When tetragonal CrB in I41/amd is calculated with PBE, the volumetric mass density is 6.259 g/cc, the nearest-neighbor distance averaged over all atoms is 1.967 Å, the lattice constant a is 2.917 Å, the unit cell dimension c is 15.66 Å and the average nearest-neighbor distance at the 7-coordinate Cr site is 2.185 Å. In the lab, CrB (I41/amd) shows a density of 6200 kg/m³ (tetragonal) and a = 2.94, c = 15.72 Å (MoB type (low-temperature modification)).